compound	system	functional	remark	result
gas-phase reaction V(iBu)Cl3 → VCl3 + iBu	-	a collision-limit estimate on r2SCAN-D4//PBE0-D3(BJ)	not checked against measurements	log10(k∞,max/s⁻¹) at 200 °C -0.2; log10(k∞,max/s⁻¹) at 300 °C 3.4; log10(k∞,max/s⁻¹) at 400 °C 5.8
amorphous oxide of In and Zn in the atomic ratio 1:3	O atom (bonded to 2 In and 1 Zn; to 3 In and 1 Zn without the defect; 2.44 Å from the defect) at an O vacancy holding one H (charge +1; as H on metal; the missing O was bonded to 2 In and 1 Zn; nearest metals Zn at 1.8 Å, In at 2.1 Å, Zn at 2.7 Å, In at 2.7 Å and Zn at 2.9 Å)	LAK on r2SCAN geometries	such values missed their lab check; a learned potential made the glass; includes a lasting rearrangement of the glass	¹⁷O quadrupolar coupling constant C_Q 3.44 MHz